Calculated properties

Formula  Symmetry  System  Method  Remark  Maximum zone-center phonon frequency (no LO-TO splitting) [cm-1]
TaSe2  -  sheet  PBE  without LO-TO splitting  252
L12 MgAg3  Pm-3m  +1.5% biaxial strain in the (001) plane  MACE-MPA-0 (machine-learned potential)  without LO-TO splitting  196
zirconium(III) nitride (ZrN)  P6₃/mmc, #194  -  MACE-MPA-0 (machine-learned potential)  without LO-TO splitting  601
tetragonal yttrium dicarbide  -  -  r2SCAN  without LO-TO splitting  1680